First-principles data

Q: What does r2SCAN give for rorisite (CaClF) in P4/nmm?
A: The vibrational free energy F_vib at T = 50 K is 39 meV per atom, the vibrational free energy F_vib at T = 100 K is 37 meV per atom, the vibrational free energy F_vib at T = 200 K is 23 meV per atom, the vibrational free energy F_vib at T = 298 K is -1 meV per atom, the vibrational free energy F_vib at T = 600 K is -116 meV per atom and the vibrational free energy F_vib at T = 1000 K is -328 meV per atom.

Task: estimate the r2SCAN result for WCoP₂ in P6₃/mmc.
Answer: superconducting gap Δ 0.15 meV, relative variation of the superconducting energy gap Δ 61 %, superconducting London penetration depth 53 nm, ξ 450 nm, renormalized Sommerfeld coefficient γ_0(1 + λ_ep) 6.6 mJ/(K² mol of formula units) and N(E_F) for both spins 0.48 per eV per atom